Compound & Symmetry & Functional & Energy at which direct absorption first reaches 1 per micrometre [eV] & Calculated energy difference ΔE (absorption onset minus band gap) [eV] & Energy at which direct absorption first reaches 10 per micrometre [eV] & Direct absorption coefficient at 589 nm [per μm] & Limiting efficiency of a 0.5-micrometre-thick solar cell based on the direct absorption spectrum [%] \\
\hline
C6H4N2O7U & P212121 & r2SCAN+rVV10 shifted to the HSE06 gap & 4.35 & 0.11 & 4.97 & 0.00 & 0.0 \\
Pb(AsF6)F & P-1 & r2SCAN+rVV10 shifted to the HSE06 gap & 6.38 & 0.35 & 6.85 & 0.00 & 0.0 \\
MgCo(OH)2Cl2 & P3m1 & r2SCAN+U+rVV10 shifted to the HSE06 gap & 4.79 & 0.22 & 5.52 & 0.00 & 0.0 \\
C4H20Cl4CoN2O4 & P-1 & r2SCAN+U+rVV10 shifted to the HSE06 gap & 5.67 & 0.82 & 7.30 & 0.00 & 0.0 \\
Zn3Al2Se6 & R3 & r2SCAN shifted to the HSE06 gap & 2.97 & 0.13 & 4.09 & 0.00 & 5.1 \\
Na2BaMg(PO4)2 & P-3 & r2SCAN shifted to the HSE06 gap & 7.64 & 0.55 & 8.55 & 0.00 & 0.0 \\
RbTlB2Br8 & R-3 & r2SCAN shifted to the HSE06 gap + SOC & 4.96 & 0.08 & 5.14 & 0.00 & 0.0 \\
ScPS4 & P-1 & r2SCAN+rVV10 shifted to the HSE06 gap & 2.92 & 0.19 & 3.66 & 0.00 & 4.7 \\
RbTlCeF6 & P42nm & r2SCAN shifted to the HSE06 gap & 3.84 & 0.23 & 3.94 & 0.00 & 0.3 \\
VPO4·2H2O & P21/c & r2SCAN+U shifted to the HSE06 gap & 3.28 & 0.17 & 5.32 & 0.00 & 2.1 \\
CaCoTeO6 & Cc & r2SCAN+U shifted to the HSE06 gap & 2.98 & 0.05 & 3.43 & 0.00 & 4.7 \\
RbSiS3 & P-1 & r2SCAN+rVV10 shifted to the HSE06 gap & 3.61 & 0.34 & 4.01 & 0.00 & 0.7 \\